Computed values

DFT (r2SCAN) predicts that an ordered substitutional alloy with Mn occupying 1/16 of the Ru sites in Ru (P63/mmc) (neutral Ru15Mn cell of symmetry P-6m2) (remark: good to about 1 Å³) has a solute-induced change in volume ΔV per atom of manganese, referenced to the pure matrix of -0.3 Å^3.